First-principles data

compound, symmetry, case, theory, remark, substitutional energy [eV]
ordered In₀.₅Al₀.₅N, No. 26, "Ge_In defect, +0.8% biaxial strain in the (001) plane (indexed on the ordered cell), 1 in 8", PET-OMat-S+D3(BJ) (machine-learned potential), -, 0.20
Au5Sb, R32, "Pb substituting for Sb, 1 in 4", DFT-PBEsol, doubtful, 0.00
NaLiNb2O6, R3, "N substituting for O (4-fold site), 1 in 24", r2SCAN+D3(BJ), -, 5.34
ordered Ge₀.₆₂₅Si₀.₃₇₅, No. 156, "P_Si defect (site 3 of 3), substitution level 1/12", DFT-PBE, -, 0.31
ordered WS₀.₅Se₀.₅Te, No. 156, "Cl_Te defect (site 1 of 2), substitution level 1/8", rev-vdW-DF2, -, 0.04
GeSi₁₁, No. 156, "Co_Si defect (site 3 of 11), substitution level 1/33", DFT (LDA), -, 1.62
HfTi3N2, Amm2, "C substituting for N (next to 1 Hf and 5 Ti), 1 in 8", DFT-PBEsol, -, 2.15
Cd2AsP3, C2, "In substituting for Cd, 1 in 8", AM05, doubtful: it includes the strain energy of another functional's geometry, 0.43
gallium antimonide (GaSb), No. 160, "Si_Ga defect, -1.5% biaxial strain in the (111) plane, 1/16 doping", DFT-PBE, doubtful, 1.23
SnSi₆Ge₇, No. 146, "Bi_Ge defect (site 3 of 3), substitution level 1/21", DFT-PBEsol, -, 1.50
TaMoS2Se2, P3m1, "Te substituting for Se (next to 3 Mo), 1 in 8", DFT-PBE, doubtful: it includes the strain energy of another functional's geometry, 0.74
ordered PtS₀.₂₅Se₁.₅Te₀.₂₅, No. 156, "Cl_Se defect (site 3 of 6), substitution level 1/24", optB88-vdW, doubtful: it includes the strain energy of another functional's geometry, 0.04
ScGaAl2N4, Pm, "O substituting for N (next to 3 Al and 1 Sc), under +3% of biaxial strain in the (010) plane ({11-20} on the underlying hexagonal axes), 1 in 16", MACE-MPA-0 (machine-learned potential), -, -2.33
rhombohedral chromium(III) sulfide, -, "Br_S defect, substitution level 1/18", DFT-r2SCAN, -, 0.38
alpha-silicon nitride, No. 159, "Ge_N defect (site 2 of 4), substitution level 1/16", MACE-MPA-0 (machine-learned potential), -, 7.23
Au2P3, C2/m, "Cd substituting for Au (2-fold site), 1 in 12", DFT-PBEsol, -, 0.59